Computed values

tetragonal ordered Ge0.5Si0.5O2 in P-42_1m | AM05 | hole effective mass (harmonic mean over directions) 1.301 m₀
gamma TiAl | rSCAN | electronic density of states near the Fermi level (within about 0.2 eV) 0.813 states/eV per atom | Fermi velocity averaged over the Fermi surface 4.049 10⁵ m/s